Compound	Symmetry	Method	Remark	Alloy formation enthalpy from the C2/c parent compounds LaScGeO5 and YScGeO5 [meV/atom]
LaYSc2Ge2O10	C2	WC	doubtful: it includes the strain energy of another functional's geometry	-0.052